regular Al–O bond near the interface between amorphous SiO₂ and amorphous Al₂O₃ on top of it, 0.6 Å into the amorphous Al2O3 from interface 1, total charge 0, reaction: among the atoms of Al-O + HF, a step that breaks Al-O, Al-O, Al-F and O-H and forms Al-F, Al-F, O-H and O-H by HISS (remark: one path at one site in one model; not checked against measurements) => energy of the initial state relative to the neutral site alone and HF in the gas -1.10 eV, energy of the final state relative to the neutral site alone and HF in the gas -0.75 eV